Calculated properties

1. Ga₃Rh₂Sr₂ (No. 12), Rh-site Co, 1 in every 8 substituted: r²SCAN average distance from the impurity site to the 5 nearest atoms 2.474 Å, relative change in mean atomic volume -0.800 %
2. Al₃AuNiPdHf₃ (No. 143), neutral H interstitial, 27 atoms per supercell, pure elements as reference: rMS-RPBEl (remark: doubtful: it includes the strain energy of another functional's geometry) formation energy 0.3 eV
3. NiFe₂Mn (112̄0) surface (No. 187), 4.9 Å thin film: HSE06 (remark: doubtful) E_vac − E_F 3.9 eV
4. y-yttrium pyrosilicate, Si-site Cr (site 2 of 2), 1 in every 8 substituted: HSE06 (remark: doubtful: two programs disagree under PBEsol) max. atomic spin moment m_s 1.617 μB
5. Y8C3N (R-3m): SCAN+rVV10 (remark: doubtful: it includes the strain energy of another functional's geometry) ΔE_f -0.7 eV/atom
6. BaCu4P2 (C2/m), (110) surface, 3.8 Å film: MS0 N(E) within ~0.2 eV of E_F 0.230 states/eV per atom
7. YSiTe3 (P-31m): HSE06+D3 unit-cell parameter a 7.233 Å, unit cell dimension c 7.432 Å, calculated density 4.929 g/cm³, average distance from each atom to its closest neighbor 2.587 Å, mean interlayer distance 7.432 Å
8. Ca3Au2Zn2Sb4 (P-3m1), Lu substituting for Ca (12-fold site), 1 in 9: HSE06 N(E) within ~0.4 eV of E_F 0.230 states/eV per atom
9. HfCu₂Se₃ (No. 11), 2D sheet, 2 layers thick: rVV10 electron band mass 0.28 m_e
10. ordered In₀.₈Ga₀.₂P₀.₆Sb₀.₄ (No. 22), Sb-site Se, 1 in every 6 substituted: PET-OMat-S (machine-learned potential) ΔE_sub -0.9 eV
11. tricopper silicide (111) surface (No. 221), 4.2 Å thin film: LDA N(E) within ~0.2 eV of E_F 0.448 states/eV per atom
12. NbPdTe2 (P21/c), sheet, 1 layer: rev-vdW-DF2 E_vac − E_F 4.5 eV
13. Al₂GaAs₃ (No. 186): LDA computed E_g 0.9 eV
14. ordered Sr₁.₅Ca₀.₅Zn, slab model of the (110) surface, thickness t ≈ 8 Å: HSE06 computed E_g 0.0 eV
15. LaCuZnGa2 (I-4m2), (100) surface, 4.3 Å film: HSE06 (remark: doubtful: it includes the strain energy of another functional's geometry) surface energy per unit area 1.3 J/m²
16. cubic MoBaO₃: r2SCAN-L N(E) within ~0.4 eV of E_F 0.436 states/eV per atom
17. Mo₃TiC₂N₂ (No. 187), neutral vacancy on the Mo sublattice (next to 6 N), supercell of 32 atoms: r²SCAN N(E) within ~0.4 eV of E_F 0.621 states/eV per atom
18. V₂Ta₃C₅ (No. 12), C-site B (next to 3 Ta and 3 V), 1 in every 15 substituted: HSE06 ΔE_sub 0.1 eV
19. CrRh3 (P-6m2), (11-20) surface, 5.3 Å film: HSE06 E_vac − E_F 4.5 eV
20. NiSiP₂ (No. 156), Si-site Ge, 1 in every 9 substituted: r²SCAN ΔE_sub 0.4 eV
21. MgCd2Zn2Se5 (R3m), neutral Se vacancy (next to 1 Cd and 3 Mg), 40-atom cell, from the pure elements: SCAN+rVV10 (remark: doubtful: it includes the strain energy of another functional's geometry) formation energy 3.8 eV
22. NiPd₂ (100) surface (No. 139), 4.1 Å thin film: HSEsol magnetic moment per atom 0.6 μB per atom
23. AgAuCaSr, slab model of the (110) surface, thickness t ≈ 8 Å: PBEsol computed E_g 0.0 eV
24. GaB₄As₅ (100) surface (No. 44), 3.5 Å thin film: HSE06 ionization energy 5.9 eV